silver copper sulfide [No. 63]
functional: MACE-MPA-0+D3(BJ) (machine-learned potential)
shear modulus (VRH average): 9.93 GPa
Young's modulus (Voigt–Reuss–Hill average): 27.47 GPa
VRH Poisson's ratio: 0.383
isotropic aggregate V_P: 2.886 km s⁻¹
isotropic aggregate V_S: 1.258 km s⁻¹
Debye temperature Θ_D from the average sound velocity: 161.6 K

In2ZnAgPt4 [No. 123]
functional: DFT-PBEsol
density of electronic states g(E) within roughly 0.2 eV on either side of the Fermi level: 0.227 states/eV per atom

TiCoRuSi6 [No. 107]
functional: PET-OMat-S (machine-learned potential)
elastic constant C44: 108.6 GPa

wurtzite gallium nitride [No. 186], +2.4% isotropic strain within the (11-20) plane
functional: PBE0@PBE
calculated direct band gap: 3.101 eV
experiment: unstrained GaN (hexagonal, P63mc): band gap 3.4 eV

AlInN2 [No. 8], -0.8% isotropic strain within the (001) plane
functional: HSE06@PBE
calculated direct band gap: 2.247 eV
experiment: Al0.5In0.5N (alloy, wurtzite, P63mc): optical gap 2.56 eV (film, sputtered on sapphire, degenerate n-type 10^20-10^21 cm-3, Burstein-Moss shifted)

AlTi2La3O9 [No. 164]
functional: DFT-PBEsol
density of electronic states g(E) within roughly 0.4 eV on either side of the Fermi level: 0.324 states/eV per atom
spin polarization P close to the Fermi level: 13.16 %
highest spin magnetic moment among all atomic sites: 0.385 Bohr magnetons

B20 ruthenium monosilicide
functional: PET-OMAD-S (machine-learned potential)
shear modulus (VRH average): 90.73 GPa
Young's modulus (Voigt–Reuss–Hill average): 236.9 GPa
elastic constant C11: 285.1 GPa
elastic constant C12: 162.4 GPa
elastic constant C44: 118.0 GPa
VRH Poisson's ratio: 0.306

HfCu3NaSe4 [No. 215]
functional: DFT-PBEsol
calculated density: 5.698 g/cc
mean nearest-neighbor separation: 2.504 angstrom
cell length a: 5.909 angstrom
mean Na-site bond distance (CN = 4): 2.658 angstrom